BaPb2Sn3O9 (P4/mmm) (+4.5% uniaxial strain along [110], other dimensions held) was studied in GGA-PBEsol, where its conduction-band effective mass equals 0.19 m_e. Within HSE06@PBE, orthorhombic HfZrO$_{4}$ (No. 59) is found to have a theoretical band gap E$_{g}$ of 6.22 eV. Within GGA-PBE, a 2D form of SnMgO$_{2}$ (uniaxial strain of -1.5% parallel to the shortest primitive vector) is found to have an energy relative to the unstrained structure of 0.801 meV atom⁻¹ and a uniaxial membrane stress (negative in compression) of -0.413 N/m. Within DFT-LDA, rhombohedral NiBrI (No. 160) (-2% equibiaxial strain in (0001)) is found to have a theoretical band gap E$_{g}$ of 0.00 eV. Within HSE06@PBE, tetragonal Mg$_{2}$SO (No. 123) (+1% equibiaxial strain in (001)) is found to have a theoretical smallest direct gap of 4.554 eV. rhombohedral KNbO$_{3}$ (-2.4% [11-20] uniaxial strain, lateral dimensions fixed) was studied in GGA-PBE, where its theoretical band gap E$_{g}$ equals 2.19 eV. rhombohedral InFeO$_{3}$ (No. 161) (magnetic ordering: ferromagnetic) was studied in WC, where its net magnetization equals 0.54 μ_B/atom. Within GGA-PBEsol, tetragonal CaSrTi$_{2}$O$_{6}$ (No. 123) is found to have a theoretical smallest direct gap of 2.059 eV. Within GGA-PBEsol, monoclinic RbH$_{2}$PO$_{3}$Te (No. 8) is found to have a ΔH$_{f}$ of -1.45 eV atom⁻¹. Within r2SCAN meta-GGA, Cd2SSe (P4/mmm) is found to have a C$_{44}$ of 34.09 GPa. Within PBE0, tetragonal ScAlN$_{2}$ (No. 123) is found to have a theoretical smallest direct gap of 2.567 eV. trigonal AuPdSn$_{2}$ (No. 156) was studied in r2SCAN meta-GGA, where its ΔH$_{f}$ equals -0.33 eV atom⁻¹. Within rev-vdW-DF2, rhombohedral CdSiP$_{2}$ (No. 160) is found to have a ΔH$_{f}$ of 0.02 eV atom⁻¹. In experiments on CdSiP2 (I-42d), the formation enthalpy is -0.2819 eV/atom. Within rSCAN, tetragonal LaTaO$_{4}$ (No. 115) is found to have a ΔH$_{f}$ of -3.16 eV atom⁻¹. Within GGA-PBEsol, orthorhombic RuCuAl$_{4}$ (No. 65) (-1.5% equibiaxial strain in (100)) is found to have a volume of 13.7 Å^3/atom. Within GGA-PBE, V2Al5 (P4/mbm) (+0.5% biaxial strain in the (001) plane) is found to have a near-Fermi-level density of states (DOS, window half-width ≈ 0.4 eV) of 0.603 states/eV per atom. Within GGA-PBEsol, orthorhombic Li$_{3}$Ag$_{3}$Sn$_{2}$ (No. 25) (+2% equibiaxial strain in (001)) is found to have a volume of 17.8 Å^3/atom. Within DFT-LDA, orthorhombic ZnIn$_{2}$S$_{2}$Se$_{2}$ (No. 35) (remark: without LO-TO splitting) is found to have a maximum zone-center phonon frequency (no LO-TO splitting) of 318 cm⁻¹. Within r2SCAN meta-GGA, trigonal Rh$_{3}$Si$_{2}$ (No. 164) (+1% equibiaxial strain in (0001)) is found to have a lattice constant a of 4.007 Å, a c-axis length of 4.998 Å, a crystal density of 8.716 g/cc, an average distance from each atom to its closest neighbor of 2.417 Å, a minimum distance from Si to its nearest neighbors of 2.392 Å and a maximum first-shell Si–neighbour separation r$_{max}$ of 2.606 Å. trigonal ZrPtS$_{2}$Se$_{2}$ (No. 164) was studied in r2SCAN+D3(BJ) (remark: doubtful: it includes the strain energy of another functional's geometry), where its ΔH$_{f}$ equals -1.08 eV atom⁻¹. Within GGA-PBEsol, orthorhombic GeSi$_{5}$ (No. 44) is found to have a lattice constant a of 3.870 Å, a b lattice parameter of 11.60 Å, a c-axis length of 5.466 Å, a crystal density of 2.884 g/cc, an average distance from each atom to its closest neighbor of 2.358 Å and a minimum distance from Ge to its nearest neighbors of 2.389 Å. orthorhombic GaAlNSb (No. 25) was studied in MACE-MPA-0 (machine-learned potential) (remark: doubtful: it relaxed to a cell whose proportions differ from the given one's by over 8%), where its volume equals 18.5 Å^3/atom. Within PET-OMAD-S (machine-learned potential), tetragonal RuCuAl (No. 107) is found to have a lowest zone-center optical phonon frequency (negative if imaginary) of 195.9 cm⁻¹. hexagonal TiGe (No. 186) (constrained to the SnGe lattice) was studied in HSE06 hybrid DFT, where its theoretical smallest direct gap equals 1.182 eV. Within PET-OMat-S (machine-learned potential), orthorhombic VGeSi (No. 43) (-0.75% uniaxial deformation along [100]) is found to have a volume of 13.7 Å^3/atom. Pt4Pd2Ge3 (Amm2) (on the lattice of Pt4Ni2Ge3) was studied in GGA-PBE, where its near-Fermi-level density of states (DOS, window half-width ≈ 0.2 eV) equals 0.252 states/eV per atom. monoclinic Zr$_{2}$TiN$_{3}$ (No. 10) was studied in GGA-PBEsol, where its near-Fermi-level density of states (DOS, window half-width ≈ 0.4 eV) equals 0.374 states/eV per atom and its relative energy vs. P21/m ordering equals 11.51 meV atom⁻¹. trigonal Cu$_{2}$MgSiS$_{4}$ (No. 164) was studied in MACE-MPA-0 (machine-learned potential), where its bulk modulus K equals 46 GPa. Within r2SCAN meta-GGA, tetragonal PbSrTa$_{2}$O$_{6}$ (No. 123) (-0.75% equibiaxial strain in (110)) is found to have a volume of 13.1 Å^3/atom. Within WC, orthorhombic W$_{3}$MoN$_{4}$ (No. 25) is found to have a theoretical band gap E$_{g}$ of 0.00 eV. Within r2SCAN+rVV10, tetragonal SiCO$_{4}$ (No. 125) (remark: doubtful) is found to have a hole conductivity effective mass (directional harmonic mean) of 1.783 m_e. Within GGA-PBEsol, hcp Pd is found to have a crystal density of 12.06 g/cc, an average distance from each atom to its closest neighbor of 2.724 Å, a lattice constant a of 2.724 Å, a c-axis length of 4.563 Å and an average nearest-neighbor distance at the 12-coordinate Pd site of 2.747 Å. Experiment gives Pd (cubic, Fm-3m) a density of 12.02 g/cm³ (293 K).